DFT results

Compound & Symmetry & Functional & Result \\
\hline
hexagonal HoPdAl & P$\bar{6}$2m & DFT (r2SCAN) & ΔE$_f$ -0.92 eV per atom \\
tetragonal HgBeSe$_2$ & I$\bar{4}$2d & DFT (r2SCAN) & mean atomic volume 22.4 Å3/atom \\